DFT results

Lu2AgTl (Fm-3m), under 4.5 GPa pressure by PBEsol (remark: without LO-TO splitting) → highest optical phonon frequency at Γ 115 1/cm